Simulation summary

formula  symmetry  theory  remark  result
Hf2Co3Ni  R-3m  r2SCAN + SOC  -  orbital moment μ_L of Hf for spins parallel to the a axis -0.029 μB; orbital moment μ_L of Ni for spins parallel to the a axis 0.019 μB
Cd₅Te₄Se  P3m1  r2SCAN + SOC  The undoped crystal's own electrons and holes change the coefficient by 10 μV/K or more up to 10¹⁹ per cm³ at 900 K, and the second set's often at heavier doping and lower temperature too. Those values hang on the gap, and on giving electrons and holes the same relaxation time. r2SCAN usually makes a gap too narrow. HSE06 gives these bands a gap of 0.89 eV  intrinsic Seebeck coefficient along the c axis at 300 K -1027 uV/K; intrinsic Seebeck coefficient along the c axis at 600 K -512 uV/K; intrinsic Seebeck coefficient along the c axis at 900 K -309 uV/K
ScMgAu₂Al₂  P-3m1  DFT-r2SCAN  -  principal EFG component V_zz at the Au site 30.3 ×10²¹ V/m²; η_Q(Au) 0.00; absolute value of the nuclear quadrupole coupling constant of gold 401 MHz; highest-frequency Au NQR line 201 MHz
MnCoPt₆  C2/m  DFT-r2SCAN  -  η_Q(Mn) 0.08